{"formula": "CuSnF₆", "sg": "P-1, triclinic", "xc": "r2SCAN", "rms displacement of F along the a axis at 298 K [angstrom]": 0.125, "rms vibrational amplitude of F in the b direction at 298 K [angstrom]": 0.127, "rms displacement of F along c at 298 K [angstrom]": 0.124}
{"formula": "NiPtS₄", "sg": "P2/m, monoclinic", "case": "at 600 kelvin", "xc": "r2SCAN+rVV10", "cutoff frequency for 50% of the phonon heat transport [cm-1]": 79, "cutoff frequency for 90% of the phonon heat transport [cm-1]": 148}